First-principles data

## GdCoGe3 (#107)
HSE06 results
computed energy gap: 0.00 eV

## ScAgZn2 (#225)
PBEsol results
enthalpy of formation: -0.31 eV/atom

## delafossite PdCoO2 (#166)
r²SCAN+SOC results
DOS near EF (about ±0.2 eV): 0.123 states/eV per atom

## HfZrS2Te2, free-standing 2D crystal
LDA results
computed energy gap: 0.00 eV

## Pd2Se (#194)
HSE06 results
V/N: 17.2 Å³ per atom

## Si8Ge3C3Sn2 (Pm), at 4.5 GPa
PET-MAD-S 1.6 (machine-learned potential) results
V/N: 17.1 Å³ per atom

## Ga4BPAs4 (#44)
TASK results
me*: 0.30 mₑ

## ZnRhCo2C (#123)
PBEsol results
mass density: 9.073 g/cm3
average distance from each atom to its closest neighbor: 2.034 Å
unit-cell parameter a: 3.709 Å
lattice parameter c: 3.968 Å
avg. NN distance at the Zn site (12 neighbors): 2.684 Å